Computed values

Within GGA-PBEsol, rhombohedral BaMgBiBr (#166) is found to have an effective mass of electrons of 0.19 m0.